[r²SCAN+rVV10] B and Lu co-doped wurtzite AlN (16.7% and 16.7% of cation sites, respectively), zero stress, one Al32B8Lu8N48 special quasirandom structure (SQS): volume/cation = 21.23 Å3, ratio of the c to the a lattice parameter = 1.558, average internal parameter u = 0.3881
[scalar-relativistic r²SCAN] an isolated pair of neutral Si and Ar atoms, lowest electronic state found, spin-unrestricted: expectation value of S² at a separation of 1 Å = 2.02, expectation value of S² at a separation of 1.1 Å = 2.02, expectation value of S² at a separation of 1.2 Å = 2.02, expectation value of S² at a separation of 1.3 Å = 2.02, expectation value of S² at a separation of 1.4 Å = 2.02, expectation value of S² at a separation of 1.5 Å = 2.02
[scalar-relativistic ωB97M-V] isolated system of one neutral calcium atom and one neutral vanadium atom, state: lowest found, energy reference: free atoms (remark: not checked against measurements): interaction potential at an internuclear distance of 1.8 Å = 2.826 eV, interaction potential at an internuclear distance of 2 Å = 1.368 eV, interaction potential at an internuclear distance of 2.2 Å = 0.680 eV, interaction potential at an internuclear distance of 2.4 Å = 0.244 eV
[harmonic transition-state theory on rev-vdW-DF2] CHOH(ads) → HCO(ads) + H(ads) on NiSi(010) (Ni/Si termination, b < a < c) (remark: this method missed its lab check on barriers): log10 k_fwd (s⁻¹) at 200 °C = 9.1, log10 k_fwd (s⁻¹) at 300 °C = 9.8, log10 k_fwd (s⁻¹) at 400 °C = 10.3, log10 of the reverse rate constant in s⁻¹ at 300 °C, per site at unit coverages = 2.2
[r²SCAN with half a core hole] amorphous In-Ga-Zn oxide (In:Ga:Zn = 1:3:6), O atom (neighbours Zn at 1.93 Å (which has 4 O), Zn at 1.99 Å (4 O), Ga at 2.06 Å (5 O), In at 2.12 Å (6 O)), defect-free, quenched sample 4, 1 eV broadening, energy scale calibrated to ZnO's measured peak (remark: such values missed their lab check; a learned potential made the glass): photon energy at which the O K-edge absorption cross section first reaches 0.25 Mb = 532.29 eV, O K-edge XAS intensity-weighted average energy (IWAE, 528–548 eV) = 539.13 eV, energy position of peak 1 of 3 in the O K-edge X-ray absorption near-edge structure = 535.2 eV, hν at the 2nd of 3 O K-edge absorption maxima = 538.1 eV, E_peak (O K-edge absorption, peak 3 of 3) = 540.6 eV
[PBEsol ΔSCF on r²SCAN geometries] HfZrO4 (space group Pc), C on O's site next to a vacancy of O, polar orthorhombic phase, Hf and Zr in alternate (001) planes, charge 0, on the O site with 2 Zr at 2.03 to 2.16 Å and 1 Hf at 2.13 Å and the O site with 2 Zr at 2.04 to 2.16 Å and 1 Hf at 2.13 Å, atom: C with 2 Zr at 2.11 to 2.18 Å, 2 Hf at 2.20 to 2.32 Å and 2 O at 2.63 to 2.67 Å, part of the defect (remark: such values missed their lab check): C 1s binding energy minus that of carbon substituting for oxygen in charge state -2 = 1.06 eV
[r²SCAN] the 180° domain wall on (100) in polar orthorhombic (Pca21) ZrO2, with the tetragonal pattern kept and the polar layers in register, strained across the polar axis by +3% along a and 0% along b (remark: not checked against measurements): domain wall formation energy (DWE) = 175.4 mJ/m², areal energy barrier for the whole domain wall to move by one step, oxygen not leaving its cation tetrahedron = 71.7 mJ/m², polarization step across the wall, oxygen staying in its cation tetrahedron = 86.1 μC/cm2
[r²SCAN+rVV10] AlMe3 adsorbed on amorphous Al2O3 with 7.2 F per nm², molecularly adsorbed at 0.90 per nm² (remark: not checked against measurements; partly dissociated, with a bond stretched by over 18%; one small patch, and a learned potential made the glass; counts from the monomer, though the vapour can be largely dimers; the surface is metastable, as it has a lower form; at best metastable, as a reacted form is lower in r2SCAN+rVV10; a bond of the surface opens): E_slab+ads − E_slab − E_ads,free = -1.47 eV
[r²SCAN+rVV10 on r²SCAN geometries] clean Pt(111), one impact of a neutral 6.8 eV Xe atom, incident at 30° from the normal, on a line that passes 0.39 Å from Pt at the top and 0.99 Å from Pt 2.3 Å below the top, slab at 0 K, at the moment of the greatest force on the projectile (remark: not checked against measurements; one trajectory, not a mean): P.E. w.r.t. the resting slab and a non-interacting projectile = 3.96 eV
[transition-state theory on rev-vdW-DF2//r²SCAN+rVV10] clean Ru(0001), bis(ethylcyclopentadienyl)ruthenium adsorbed on a full inhibitor layer of thiophene (bound by thiophene → C4H4S*; 2.5 per nm²), A = 1.57 nm², P = 10 Pa (remark: not checked against measurements; with estimated vibrations): log10 of the equilibrium fractional coverage of the molecular (non-dissociated) precursor state at 250 °C, ignoring its reactions = -6.8
[LDA + Landauer transport] Mn_Mo at the (112)[1-10] STGB in C11b MoSi2, with 2.44 solute atoms per square nanometre (remark: the same calculation in r2SCAN missed its lab check on pure metals' clean boundaries; what a magnetic solute adds depends strongly on the functional; the functionals differ on the solute's moment; may not be converged; sensitive to the cell, as the crystal has few channels; its magnetic state is unsure): spin-up RA product = 53.1 fΩ m², spin-down areal resistance = 31.8 fΩ m²
[harmonic transition-state theory on r²SCAN+rVV10//rev-vdW-DF2] splitting of surface-bound CH3C(O)2CHC(CH3)O into surface-bound acac and one O adatom on the (111) face of molybdenum, acac: acetylacetonate (remark: the same calculation in rev-vdW-DF2 missed its lab check on barriers): log10 k_fwd (s⁻¹) at 200 °C = 9.3, log10 k_fwd (s⁻¹) at 300 °C = 10.0, log10 k_fwd (s⁻¹) at 400 °C = 10.6, log10 of the reverse rate constant in s⁻¹ at 300 °C, per site at unit coverages = 2.6